DFT results

r²SCAN ΔSCF run on amorphous In-Ga-Zn oxide (In:Ga:Zn = 3:1:2), nearest metal to an H on metal at an O vacancy holding two H (charge 0) (remark: not checked against measurements; a learned potential made the glass; some sites include a lasting rearrangement of the glass) finished: Zn 2p binding energy minus its mean value in the defect-free film (averaged over 5 Zn sites) = 0.01 eV, minimum Zn 2p core-level shift (CLS) across 5 Zn sites, referenced to the mean Zn binding energy in the defect-free film = -0.30 eV, shift in Zn 2p core-electron binding energy (ΔCEBE) from the Zn average of the film without defects, maximum of 5 zinc sites = 0.49 eV, 1-sigma scatter of the Zn 2p core-electron binding energy shift (ΔCEBE) across 5 sites where the atom concerned is zinc = 0.29 eV
HSE06 on r²SCAN geometries run on am-InGaZnO4, nearest metal to an H on metal at an O vacancy holding one H (charge -1; with two electrons trapped on metals) (remark: such values missed their lab check, which had only other elements; a learned potential made the glass; most sites may ionize in a larger cell; some sites include a lasting rearrangement of the glass; most sites are probably less stable than at charge +1) finished: unsigned ¹¹⁵In QCC (C_Q), avg. of 16 In sites = 308 MHz, lowest absolute value of C_Q(¹¹⁵In) across 16 sites occupied by indium = 97 MHz, magnitude of the ¹¹⁵In NQCC C_Q, highest of 16 In-occupied sites = 472 MHz, standard deviation (1σ) of the magnitude of the ¹¹⁵In quadrupolar coupling constant C_Q over 16 In sites = 95 MHz, mean magnitude of the nuclear quadrupole coupling constant C_Q of ¹¹⁵In over the 7 sites bonded to 4 O and 1 H = 289 MHz, mean magnitude of the nuclear quadrupole coupling constant C_Q of ¹¹⁵In over the 7 sites bonded to 5 O and 1 H = 293 MHz